First-principles data

elementary step CH3C(O)CHC(CH2)O* + * → CH2C(O)CHC(CH2)O* + H* on Rh(100) by optB88-vdW//rev-vdW-DF2 (remark: not checked against measurements) -> ΔEr (each adsorbed species calculated separately) -0.39 eV
reaction Hacac* → acac* + H* on Al/Cu-terminated η2-CuAl(001) (axes b < c < a), Hacac: acetylacetone (enol), acac: acetylacetonate by RPBE//rev-vdW-DF2 (remark: not checked against measurements) -> ΔEr (each adsorbed species calculated separately) -0.51 eV
reaction Ni(dmap)* → Ni* + dmap* on Al-terminated NiAl(100), dmap: 1-dimethylamino-2-propoxide by optB88-vdW//rev-vdW-DF2 (remark: this method puts whole depositions too far uphill) -> ΔEr (each adsorbed species calculated separately) 0.14 eV
the reaction MoH2Cp2* → MoHCp2* + H* on Mo(110) by r2SCAN+rVV10//rev-vdW-DF2 (remark: this method puts whole depositions too far uphill; an adsorbate's ring lies on the surface, and has nearly left its metal) -> ΔEr (each adsorbed species calculated separately) -0.22 eV
reaction Ru(chd)* → Ru(cyclo[CH2CHCHCHCHCH])* + H* on Al/Ru-terminated RuAl(110), chd: 1,3-cyclohexadiene by rev-vdW-DF2 (remark: this method puts whole depositions too far uphill; an adsorbate's ring lies on the surface, and has nearly left its metal) -> ΔEr (each adsorbed species calculated separately) -0.61 eV
silicon-rich amorphous SiN:H containing 13 at.% hydrogen (modeled as Si52N56H16), reaction Si-Si + H2 → Si-H + H-Si of one molecule with one Si-Si bond, mean value for 3 representative bonds by r2SCAN on r2SCAN+rVV10 geometries (remark: the same calculation in r2SCAN+rVV10 missed its lab check on reaction energies; the glass is a bond-switching model) -> energy of the product minus that of the free molecule plus the empty glass 0.25 eV
reaction SiHI3* → SiHI2* + I* on Ni-terminated δ-Ni2Si(100) (axes b < a < c) precovered with 2.9 PF3 per nm², slab cell with a surface area of 1.05 nm² by rev-vdW-DF2 (remark: not checked against measurements; the layer rearranges into a higher form than its reference, and a lower one may exist; an adsorbate has partly split; an adsorbed state may be short-lived) -> ΔEr (each adsorbed species calculated separately) -0.95 eV
decomposition of adsorbed HCOOH to adsorbed HCO and adsorbed OH on Ru(0001) with 5.9 preadsorbed O atoms per nm², slab cell with a surface area of 1.02 nm² by RPBE//rev-vdW-DF2 (remark: not checked against measurements) -> ΔEr (each adsorbed species calculated separately) 0.49 eV
reaction Ni(tmeda)Cl* + AlH(CH3)2Cl* → NiH(tmeda)Cl* + Al(CH3)2Cl* on Al-terminated Ni2Al3(10-11), tmeda: tetramethylethylenediamine by optB88-vdW//rev-vdW-DF2 (remark: this method puts whole depositions too far uphill) -> ΔEr (each adsorbed species calculated separately) 0.05 eV
hydroxylated monoclinic HfO2(-111), with 2.3 terminal OH and 2.3 bridging OH per nm², reaction O-H* + ZrI4 → O-ZrI3* + HI (first ligand exchange), 1.31 nm² cell by rev-vdW-DF2//r2SCAN+rVV10 (remark: not checked against measurements; other bonds change too) -> final-state energy with the by-product desorbed, referenced to the isolated reactants -1.50 eV, reaction energy ΔE from non-interacting reactants to adsorbed products, desorption not included -2.15 eV, desorption energy of the gas-phase product 0.66 eV
reaction Al(C2H5)3* + ZrF4* → Al(C2H5)3F* + ZrF3* on D0₂₃-structured ZrAl3(110) with Al termination by RPBE//rev-vdW-DF2 (remark: this method puts whole depositions too far uphill) -> ΔEr (each adsorbed species calculated separately) 0.19 eV
reaction Al(CH3)2Cl2* + TiCl3* → Ti(CH3)Cl3* + Al(CH3)Cl2* on the Al-terminated Al3Ti(110) surface by optB88-vdW//rev-vdW-DF2 (remark: this method puts whole depositions too far uphill) -> ΔEr (each adsorbed species calculated separately) -0.57 eV
the reaction Ta(NH)I3* + H* → Ta(NH)I2* + HI* on N-terminated ε-TaN(10-11) by optB88-vdW//rev-vdW-DF2 (remark: this method puts whole depositions too far uphill; a pose with a barely broken bond is lower) -> ΔEr (each adsorbed species calculated separately) 0.66 eV
β-Si3N4(0001) with 6.0 NH2 and 6.0 NH per nm², etch step (*N)2Si(OH)2 + H2O(g) + H2O(g) → (*N)Si(OH)3 + *NH + H2O(g) (H2O breaking the Si-N back bond, with a second H2O as the proton's relay; once the site has reacted with 1 H2O; the site also has a dative bond to *NH2), 1.50 nm² cell by rev-vdW-DF2//r2SCAN+rVV10 (remark: not checked against measurements; includes the relief of any strain from the step before; other bonds change too) -> ΣE(isolated products) − ΣE(isolated reactants) -0.98 eV, adsorbed product complex energy with respect to the isolated reactants -1.71 eV
the reaction NH2NH* → NH2N* + H* on Pt(111) by optB88-vdW//rev-vdW-DF2 (remark: not checked against measurements) -> ΔEr (each adsorbed species calculated separately) 0.16 eV
hydrogen-covered germanium (001) 2×1 surface, reaction GeH3SiH3(g) + H* → GeH3* + SiH4(g) (exchange with a surface group; the two bonds swap partners) at a surface Sn atom next to Ge, in-plane supercell area 2.56 nm² by HSE06-D3(BJ)//r2SCAN+rVV10 (remark: not checked against measurements; the path's product lies well above the lowest) -> energy change on going from the separated reactants to the separated products 0.55 eV, product-complex energy relative to the separated reactants (products adsorbed, not yet desorbed) 0.33 eV, desorption energy of the gaseous product 0.22 eV
reaction NH* + O* → OH* + N* on Al/Cu-terminated θ-CuAl2(101) by RPBE//rev-vdW-DF2 (remark: not checked against measurements; the surface itself rearranges) -> ΔEr (each adsorbed species calculated separately) 0.60 eV
densified amorphous SiO2, reaction Si-O + NH3 → Si-NH2 + H-O of one molecule with one Si-O bond, at one 1.65 Å bond picked for a low transition state, with the attacked Si bonded to 4 O, and the leaving O to 2 Si at an angle of 123° to the bond by r2SCAN+rVV10 (remark: this method missed its lab check on reaction energies; the glass is a bond-switching model) -> energy of the product minus that of the free molecule plus the empty glass -0.23 eV
the reaction cyclo[CH(SiI3)CHCHCHCH]* → (Cp)* + SiI3* on Mo/Si-terminated tetragonal MoSi2(110) by r2SCAN+rVV10//rev-vdW-DF2 (remark: not checked against measurements) -> ΔEr (each adsorbed species calculated separately) -0.96 eV
hydrogenated amorphous silicon carbide (SiC:H) with 42% H (modelled as Si40C44H60), reaction Si-C + CH3OH → Si-OCH3 + H-C of one molecule with one Si-C bond, at one 1.89 Å bond picked for a low product, with the attacked Si bonded to 4 C, and the leaving C to 1 H and 3 Si at angles of 84°, 113° and 116° to the bond by PBE0-D3(BJ) on r2SCAN+rVV10 geometries (remark: the same calculation in r2SCAN+rVV10 missed its lab check on reaction energies; the glass is a bond-switching model) -> energy of the product minus that of the free molecule plus the empty glass -1.65 eV
reaction Ir(MeCp)(cod)* + O* → Ir(cyclo[C(CH2)CHCHCHCH])(cod)* + OH* on Ir(100), cod: 1,5-cyclooctadiene by rev-vdW-DF2 (remark: this method puts whole depositions too far uphill; an adsorbate's ring lies on the surface, and has nearly left its metal) -> ΔEr (each adsorbed species calculated separately) -3.57 eV
reaction Ti(CH3NCH2)(N(CH3)2)Cl2* → Ti(N(CH3)2)Cl2* + CH3NCH2* on Si/Ti-terminated Ti5Si3(0001) by r2SCAN+rVV10//rev-vdW-DF2 (remark: this method puts whole depositions too far uphill; run without spin, with rev-vdW-DF2's change with spin added; the program warned about an electronic state) -> ΔEr (each adsorbed species calculated separately) -1.10 eV
Ni(111) with 1.2 Cl per nm² on its terrace, etch step *Ni + *Cl → NiCl(g) (the Ni is an adatom, and takes Cl from the terrace), 0.83 nm² cell by rev-vdW-DF2//r2SCAN+rVV10 (remark: not checked against measurements) -> E_rxn to the adsorbed product state 0.08 eV, reaction energy to the most stable adsorbed product state found -0.06 eV
amorphous-phase HfSiO4, reaction Si-O + H2S → Si-SH + H-O of one molecule with one Si-O bond, scission of one typical 1.66 Å bond, first shell of attacked Si: 4 O, of departing O: 1 Si + 2 Hf, O-centered angles involving this bond 100° and 101° by rev-vdW-DF2 on r2SCAN+rVV10 geometries (remark: the same calculation in r2SCAN+rVV10 missed its lab check on reaction energies; a learned potential made the glass; other bonds change too; the search is unsure in glasses with a metal) -> energy of the product minus that of the free molecule plus the empty glass 1.53 eV
amorphous-phase GeSe2, reaction Ge-Se + H2O → Ge-OH + H-Se of one molecule with one Ge-Se bond, for cleavage of one 2.41 Å bond selected for a low transition-state energy, where the attacked Ge has 4 Se neighbors and the departing Se has 2 Ge neighbors, with an Ge–Se–Ge angle of 108° by r2SCAN on r2SCAN+rVV10 geometries (remark: the same calculation in r2SCAN+rVV10 missed its lab check on reaction energies; a learned potential made the glass) -> energy of the product minus that of the free molecule plus the empty glass 0.05 eV
reaction Ti(CH3)2Cp2* → Ti(CH3)Cp2* + CH3* on Si/Ti-terminated C54-TiSi2(131) (axes a < b < c) by RPBE//rev-vdW-DF2 (remark: this method puts whole depositions too far uphill; an adsorbate's ring lies on the surface, and has nearly left its metal) -> ΔEr (each adsorbed species calculated separately) -0.49 eV
step in which adsorbed W(CH3)6 and adsorbed O react to give adsorbed W(CH2)(CH3)5 and adsorbed OH on W(110) by rev-vdW-DF2 (remark: this method puts whole depositions too far uphill) -> ΔEr (each adsorbed species calculated separately) -1.94 eV
OH/H-terminated Si(100)-(2×1), one OH and one H per dimer, with the OH groups all on one side of the row, etch step (*Si)2(*SiH)Si(OH) + HBr(g) → (*Si)2SiBr(OH) + *SiH2 (HBr breaking the Si-Si dimer bond), 1.18 nm² slab cell by ωB97M-V//r2SCAN+rVV10 with a CCSD(T) cluster correction (remark: not checked against measurements; the surface is metastable, as it has a lower form) -> reaction energy relative to the separated reactants -1.09 eV
elementary step Si3H8* → SiH3SiH2SiH2* + H* on NiSi(111) (Ni/Si termination, CH2CHCH2 precoverage 1.7 nm⁻²), slab cell with a surface area of 1.16 nm² by r2SCAN+rVV10//rev-vdW-DF2 (remark: not checked against measurements) -> ΔEr (each adsorbed species calculated separately) -1.43 eV
(110)-oriented InP with a clean surface, etch step *InF + F2(g) → *InF-F + F (on 1 P), where F is shared with In (F2 splitting its F-F bond; once the site has reacted with 1 F2), 1.47 nm² slab cell by ωB97M-V//r2SCAN+rVV10 (remark: not checked against measurements) -> reaction energy relative to the separated reactants -5.95 eV
reaction Mo(Cp)* + H* → Mo* + CpH* on Si-terminated Mo5Si3(110) by RPBE//rev-vdW-DF2 (remark: this method puts whole depositions too far uphill) -> ΔEr (each adsorbed species calculated separately) 2.42 eV
otherwise clean Ge(001)-2×1, reaction Si2H5* → SiH2* + SiH3* (decomposition of an adsorbed fragment; the group's SiH3 moves to a surface Ge atom that is bonded to its site, and its Si atom bonds to a surface Ge atom that is bonded to its site) at neighbouring atoms of two dimers in one row (Ge-Si2H5 and Ge-H), 2.56 nm² cell by RPBE//r2SCAN+rVV10 (remark: not checked against measurements) -> reaction energy to the product, at the best site found 0.06 eV